Simulation summary

Crystal  Space group  Case  Method  Remark  Result
single Ru adatom on Mo(110) with Pd in a quarter of its top layer  -  -  transition-state theory on RPBE with r2SCAN+rVV10's prefactor  not checked against measurements; the added element's arrangement is assumed; the prefactor is assumed, and may be tenfold off  atomic exchange rate per path, adatom with surface atom, at 25 °C 0.27 s⁻¹; atomic exchange rate per path, adatom with surface atom, at 100 °C 100 s⁻¹; atomic exchange rate per path, adatom with surface atom, at 250 °C 91000 s⁻¹; atomic exchange rate per path, adatom with surface atom, at 400 °C 3.9e+06 s⁻¹
Mo3Si  Pm-3n, #223  H substituting for Si in an off-center position  PBEsol + defect scattering theory  not checked against measurements  Δρ_0/c in the dilute limit 5.05 μΩ cm per at.%
2H-WS2:P (P63/mmc, [P] = 3.7×10²⁰ cm⁻³, 1% of S sites)  -  bulk layered crystal, periodic array of neutral dopants, at the undoped r2SCAN+rVV10 lattice, no spin-orbit coupling  LAK on r2SCAN+rVV10 geometries  the same calculation in HSE06 missed its lab check  optical mass for E ∥ c in the rigid-band model of the undoped crystal at matched hole density 0.753 m0; Drude optical mass transverse to c for the rigid valence bands of the undoped host with the same number of holes 0.665 m0
the reaction Ru(Me-amd)(CO)2* → Ru(Me-amd)(CO)* + CO* on Ru(0001)  -  Me-amd: N,N'-dimethylacetamidinate  RPBE//rev-vdW-DF2  -  energy barrier for the surface reaction from the adsorbed initial state 0.31 eV
gas-phase reaction Rh(MeCp)(C2H4)2 + NH3 → Rh(NH2)(C2H4)2 + MeCpH  -  -  ωB97M(2)//PBE0-D3(BJ)  not checked against measurements  ΔH(298 K) of reaction 236.9 kJ/mol
Al(CH3O)I2* → Al(CH3O)I* + I* on the Al-terminated Al3Ta(110) surface  -  -  harmonic transition-state theory on r2SCAN+rVV10//rev-vdW-DF2  the same calculation in rev-vdW-DF2 missed its lab check on barriers  base-10 logarithm of the forward reaction rate constant in s⁻¹ at 200 °C 6.7; base-10 logarithm of the forward reaction rate constant in s⁻¹ at 300 °C 7.7; base-10 logarithm of the forward reaction rate constant in s⁻¹ at 400 °C 8.4; log₁₀(k_−1/s⁻¹), reverse step, per site with θ = 1 for each reacting adsorbate, T = 300 °C 11.9; log10 of the fraction of gas-phase collisions with the surface that lead to reaction at 300 °C 0.0
CH3CH(CH)NC(CH3)NCH(CH2)CH3* + O* -> CH3CH(CH)NC(CH3)NCH(CH)CH3* + OH* on Co (0001)  -  -  RPBE//rev-vdW-DF2  the barrier may be far too high, as the path may not begin at the reactant's lowest pose  energy barrier measured from the isolated adsorbed reactants 1.32 eV
TiN  Fm-3m, #225  in uniaxial strain normal to (100), lateral lattice held  r2SCAN meta-GGA  -  bond distance r_Ti–N (bond with the largest elongation, ε_tensile = 0%) 2.116 Å; bond distance r_Ti–N (bond with the largest elongation, ε_tensile = 1.2%) 2.141 Å; bond distance r_Ti–N (bond with the largest elongation, ε_tensile = 3%) 2.179 Å; bond distance r_Ti–N (bond with the largest elongation, ε_tensile = 6%) 2.243 Å
a free-standing (100) film of 5 cation layers cut from non-polar orthorhombic (Pbcn) HfO2  -  indexed on a 4.9 × 5.7 × 5.2 Å cell, bare  r2SCAN+rVV10  not checked against measurements  mean nearest-neighbor cation–anion distance in cation layer 1 from the surface (two-face average) 2.010 Å; mean nearest-neighbor cation–anion distance in cation layer 2 from the surface (two-face average) 2.081 Å; mean nearest-neighbor cation–anion distance in cation layer 3 from the surface (two-face average) 2.081 Å
pseudomorphic Fe on graphene  -  1 monolayer  r2SCAN+rVV10  -  E_vac − E_F 5.00 eV; d_min between first-ML atoms and substrate C 3.47 Å; Bader charge per atom in the first layer 0.01 e; unsigned Hirshfeld spin moment per atom in the outermost layer 2.94 μ_B; top-layer d-band centroid relative to the Fermi energy -1.08 eV
zinc-blende InAs  -  B_As defect, charge -2, no free-carrier scattering, 1e20 defects/cm³  PBEsol (partly with r2SCAN force constants) + T-matrix and Boltzmann transport  the same calculation in r2SCAN missed its lab check on dopants that give free carriers; the defect's scattering is probably a little low; the host's gap nearly or wholly closes in this functional  κ_L reduction at 300 K 26 %; added lattice thermal resistivity Δ(1/κ_L) at 300 K 17 m K/kW
non-crystalline Si3N4 with 4.3 surface NH2 and 4.3 surface NH per square nanometer  -  tricarbonyl(trimethylenemethane)ruthenium adsorbed on a full inhibitor layer of benzotriazole (bound by benzotriazole + NH2* → C6H4N3* + NH3; 3.4 per nm²), less one molecule per cell,, 1.16 nm² cell  r2SCAN+rVV10  one patch of a glass that a learned potential made; the slab has a lower form  smallest adsorbate–inhibitor C–C separation 3.10 Å; Ru height of the precursor above the pristine layer's top heavy atom -0.6 Å; Bader charge of the adsorbate -0.02 e